At the ωB97M-V//ωB97X-D3(BJ) level, the gas-phase dissociation GeMe3(Me-amd) → GeMe3 + Me-amd (Me-amd: N,N'-dimethylacetamidinato) (remark: not checked against measurements) shows a dissociation energy at 0 K of 3.39 eV.
According to ωB97M-V//r2SCAN+rVV10, a neutral Al atom on Ga's site in H-covered GaN(0001)-2×2 with N adatoms (1.05 nm² cell) (remark: r2SCAN+rVV10 missed its lab check) has a segregation energy from the fifth atomic layer to the top atomic layer (a covered site) (negative if favourable) of 0.42 eV, a segregation energy from the fifth atomic layer to the top atomic layer (a site that bears an adatom) (negative if favourable) of 0.20 eV and an energy of segregation to atomic layer 3 from atomic layer 5 (negative values favor segregation) of -0.02 eV.
According to r2SCAN+rVV10, a short-circuited W(110)/Hf0.5Zr0.5O2(001)/W(110) capacitor with a polar Pca2_1 film (8 cation planes thick, ordered alloy, bcc W strained to fit the film, abrupt single-domain model, polarization counted from cubic fluorite, with 1/2 O added and 1/2 H added for each outermost cation at its top interface, polarized toward the top interface, planes counted from the interface that the polarization points away from) (remark: not checked against measurements) has a N(EF) in cation plane 1 of 0.094 per eV per cation, a N(EF) in cation plane 2 of 0.0056 per eV per cation, a N(EF) in cation plane 3 of 0.00028 per eV per cation, a N(EF) in cation plane 4 of 2.3e-05 per eV per cation, a N(EF) in cation plane 5 of 2.5e-05 per eV per cation and a N(EF) in cation plane 6 of 0.00027 per eV per cation.
At the RPBE//rev-vdW-DF2 level, the reaction Ru(chd)(CO)3* → Ru(cyclo[CH2CHCHCHCHCH])(CO)3* + H* on Ru(0001) (chd: 1,3-cyclohexadiene) (remark: this method puts whole depositions too far uphill) shows a surface reaction energy ΔE, each adsorbate in its own cell of 0.07 eV.
At the LAK level, LuRhIn [Pnma, #62] (geometry optimized at the r²SCAN level, axis convention b < a < c) shows a (ρ₀λ)_a, constant mean free path of 18.6 ×10⁻¹⁶ Ω m², a (ρ₀λ)_b, constant mean free path of 11.1 ×10⁻¹⁶ Ω m², a ρ₀λ product along c (constant mean free path approximation) of 39.8 ×10⁻¹⁶ Ω m² and a product of bulk resistivity and electron mean free path ρ0λ (constant λ, conductivity averaged over directions) of 17.8 ×10⁻¹⁶ Ω m².
At the HSE06 ΔSCF on r2SCAN+rVV10 geometries level, an S atom (bonded to O of the surface; accepting 2 H bonds from O) of adsorbed atomic S on a-Al2O3 with OH coverage of 7.2 nm⁻² (adsorbate coverage of 0.90 per nm²) (remark: its lab check passed, but had no case like this; one small patch, and a learned potential made the glass; the surface is metastable, as it has a lower form; at best metastable, as a reacted form is lower; less sure, as electrons probably drifted into a level that the hole pulls down) shows a S 2p3/2 core-level binding energy (CLBE, from the surface's pre-adsorption vacuum level, aligned to one measured peak) of 167.59 eV.
According to rev-vdW-DF2 on r2SCAN+rVV10 geometries, the reaction P-O + HF → P-F + H-O of one molecule with one P-O bond in glassy phosphosilicate network of composition Si32P4O74 with 0.125 P atoms per Si (at one 1.58 Å bond chosen for a low-energy saddle point, where the P under attack has 4 O neighbours and the leaving O has 1 P and 1 Si, its other bond lying at 137° to this one) (remark: barely checked against measurements; the glass is a bond-switching model; other bonds change too; probably about 0.2 eV too low, to judge by coupled cluster on molecules; the highest of 2 saddles; the H passes by way of another atom; a higher saddle may lie on the way) has an energy of the transition state with respect to the separated reactants (free molecule and glass) of 0.59 eV and an Ea (from the molecule's lowest state next to the bond) of 1.25 eV.
According to HSE06 on r2SCAN geometries, an O atom (bonded to 1 In and 2 Ga; 3.27 Å from the defect) at interstitial H (charge -1; as a hydroxyl; nearest metals Zn at 2.3 Å, In at 2.5 Å, In at 2.6 Å, In at 3.0 Å and Ga at 3.5 Å) in amorphous InGaZnO4 of low density (5.53 g/cm³) (remark: such values missed their lab check; a learned potential made the glass; metals trap two of the electrons, and in HSE06 such forms are almost never as stable as charge +1; includes a lasting rearrangement of the glass) has a ¹⁷O QCC (C_Q) of 6.00 MHz.